Computed values

Within DFT (r2SCAN), hafnium silicide (Hf5Si4) (P4_12_12, #92) is found to have an incompressibility of 153 GPa.
Within DFT (r2SCAN), yttrium aluminum iridium oxide (YAlIrO6) (P-31c, #163) is found to have a separation of the two highest valence bands in the VBM spin channel of 0.10 eV.
N3 S1 Y4 (R-3m, #166) was studied in DFT (r2SCAN), where its visible transmittance T_vis at a film thickness of 10 nm equals 94 %, its bandwidth of hyperbolic dispersion equals 0.16 eV and its interband ε2 averaged over 800–2500 nm equals 12.
KLuCoO3 (Cmcm) was studied in r2SCAN+U, where its formation energy per atom equals -2.35 eV per atom.